DFT results

According to PBEsol + SOC, Sn₂Pd₄YLa [P6̄m2] has a phonon-limited resistivity at 300 K of 23 μΩ cm.
According to r²SCAN, BaEu2PtO5 [P-4b2] has a rms displacement at 298 K (O, c) of 0.094 Å and a rms displacement at 298 K (O, perpendicular to c) of 0.100 Å.
At the r²SCAN level, TiHfO₄ [P2₁2₁2] shows a strongest infrared line of 165 cm-1, a strongest infrared line's intensity of 1323 km/mol, a total infrared intensity of 10354 km/mol and a highest polar longitudinal frequency of 800 cm-1.
According to r²SCAN, Mn₂ThGe₂ [I4/mmm] has a rms displacement at 298 K (Th, c) of 0.074 Å, a rms displacement at 298 K (Th, perpendicular to c) of 0.067 Å, a rms displacement at 298 K (Mn, c) of 0.079 Å, a rms displacement at 298 K (Mn, perpendicular to c) of 0.080 Å, a rms displacement at 298 K (Ge, c) of 0.080 Å and a rms displacement at 298 K (Ge, perpendicular to c) of 0.075 Å.
According to r²SCAN, Al2CO [R-3m] has a volume of 10 Å³ per atom.
At the r2SCAN+rVV10 level, GaGeTe [R-3m] shows a highest phonon frequency of 297 cm-1, a mean phonon frequency of 154 cm-1, a Debye temperature of the mean phonon frequency of 295 K, a widest phonon gap of 24 cm-1, a zero point energy of 28.6 meV/atom and an isochoric specific heat at 298 K of 0.262 J/(g K).
According to r²SCAN, TiCa₅N₄F₂ [Amm2] has a powder d of 9.26 pm/V, a largest d with pump and harmonic polarised alike of 13.2 pm/V and a Miller ratio of 0.206 pm/V.
At the HSE06 + SOC level, hole transport in chalcopyrite SnMgP₂ shows a highest power factor over relaxation time (with a coefficient of at least 100 microvolt per K, 300 K) of 15 ×10¹⁰ W/(m K² s).
According to r2SCAN + SOC, negative charge carriers (e⁻) in AlGaCu₂Se₄ [I4̄] has a highest power factor over relaxation time (with a coefficient of at least 100 microvolt per K, 300 K) of 1.4 ×10¹⁰ W/(m K² s), a highest power factor over relaxation time (with a coefficient of at least 100 microvolt per K, 600 K) of 3.8 ×10¹⁰ W/(m K² s) and a highest power factor over relaxation time (with a coefficient of at least 100 microvolt per K, 900 K) of 10 ×10¹⁰ W/(m K² s).
According to HSE06 + SOC, hole transport in SnK₂As₂S₆ [P3̄] has a Seebeck coefficient at 300 K (doping 1e+18 per cm³) of 709 μV/K, a Seebeck coefficient at 300 K (doping 1e+19 per cm³) of 511 μV/K, a Seebeck coefficient at 300 K (doping 1e+20 per cm³) of 313 μV/K and a Seebeck coefficient at 300 K (doping 1e+21 per cm³) of 119 μV/K.
At the HSE06 + SOC level, holes in Mg3WN4 [Pmn21] shows a highest power factor over relaxation time (300 K) of 19 ×10¹⁰ W/(m K² s), a highest power factor over relaxation time (600 K) of 34 ×10¹⁰ W/(m K² s) and a highest power factor over relaxation time (900 K) of 40 ×10¹⁰ W/(m K² s).
At the r2SCAN+rVV10 level, In₂ZnTe₃S [P1] (calculated at 600 K) shows a lattice thermal conductivity of 1.9 W/(m K), an isotopically pure lattice thermal conductivity of 1.9 W/(m K), a lattice thermal conductivity in 100 nm grains of 1.3 W/(m K), a lattice thermal diffusivity of 1.5 mm²/s, an isochoric heat capacity of 1.32 MJ/(m³ K) and a heat capacity weighted anharmonic linewidth percent of frequency of 3.8.
At the r2SCAN + SOC level, negative charge carriers (e⁻) in CaSr₂PN [P4/mmm] (remark: The undoped crystal's own electrons and holes change the coefficient by 10 μV/K or more up to 10¹⁸ per cm³ at 900 K, and the second set's often at heavier doping and lower temperature too. Those values hang on the gap, and on giving electrons and holes the same relaxation time. r2SCAN usually makes a gap too narrow. HSE06 gives these bands a gap of 1.06 eV) shows a Seebeck coefficient at 300 K (doping 1e+18 per cm³) of -318 μV/K, a Seebeck coefficient at 300 K (doping 1e+19 per cm³) of -143 μV/K and a Seebeck coefficient at 300 K (doping 1e+20 per cm³) of -53 μV/K.
At the r2SCAN+U level, Cr₂AlInO₆ [R3] shows a mean phonon frequency (In) of 180 cm-1, a mean phonon frequency (Al) of 395 cm-1, a mean phonon frequency (Cr) of 322 cm-1 and a mean phonon frequency (O) of 488 cm-1.
At the r2SCAN and r2SCAN+rVV10 level, Y2SeS2 [Immm] shows a static dielectric constant of 13.
According to r2SCAN + SOC, Cu₃AsSe₃S [Cm] (remark: The undoped crystal's own electrons and holes change the coefficient by 10 μV/K or more up to 10²¹ per cm³ at 300 K, up to 10²¹ at 600 K and up to 10²¹ at 900 K, and the second set's often at heavier doping and lower temperature too. Those values hang on the overlap, and on giving electrons and holes the same relaxation time. r2SCAN can close a real gap. HSE06 gives these bands no gap) has a undoped conductivity over relaxation time (third, 300 K) of 40 ×10¹⁸ per Ω m s, a undoped conductivity over relaxation time (third, 600 K) of 42 ×10¹⁸ per Ω m s and a undoped conductivity over relaxation time (third, 900 K) of 45 ×10¹⁸ per Ω m s.